DFT results

harmonic transition-state theory on r2SCAN+rVV10//rev-vdW-DF2 gives the conversion of adsorbed Rh(CH2CHCH2)3 and adsorbed oxygen into adsorbed Rh(CH2CHCH2)2(CH2CHCH) and adsorbed OH on Rh(100) (remark: the same calculation in rev-vdW-DF2 missed its lab check on barriers; a bond is so stretched that an adsorbate may be little more than its pieces; the barrier may be far too high, as the path may not begin at the reactant's lowest pose) a log10 of the forward rate constant in s⁻¹ at 200 °C, per site at unit coverages of 2.3, a log10 of the forward rate constant in s⁻¹ at 300 °C, per site at unit coverages of 4.0, a log10 of the forward rate constant in s⁻¹ at 400 °C, per site at unit coverages of 5.2 and a lg(k_rev/s⁻¹) at 300 °C, site-normalised, unit coverages of -0.8.

harmonic transition-state theory on optB88-vdW//rev-vdW-DF2 gives HCOOH* → COOH* + H* on Ru(10-15) with 1.2 2,3-dimethylbutadiene molecules per nm² preadsorbed (1.69 nm² cell, dmbd: 2,3-dimethylbutadiene) (remark: the same calculation in rev-vdW-DF2 missed its lab check on clean surfaces' barriers; an adsorbed state may be short-lived) a log10 k_f(200 °C) in s⁻¹ of 8.9, a log10 k_f(300 °C) in s⁻¹ of 9.6 and a log10 k_f(400 °C) in s⁻¹ of 10.1.

harmonic transition-state theory on optB88-vdW//rev-vdW-DF2 predicts that the reaction Ir(hfac)(CO)2* → Ir(hfac)(CO)* + CO* on Ir(111) precovered with 7.4 Si per nm² (1.61 nm² cell, hfac: hexafluoroacetylacetonate) (remark: the same calculation in rev-vdW-DF2 missed its lab check on clean surfaces' barriers; the surface itself rearranges; the barrier may be too high, as the path starts above the reactants' lowest state; may be too fast, as any rise to the separated fragments isn't counted) has a log10 k_f(200 °C) in s⁻¹ of -4.9, a log10 k_f(300 °C) in s⁻¹ of -1.5 and a log10 k_f(400 °C) in s⁻¹ of 0.8.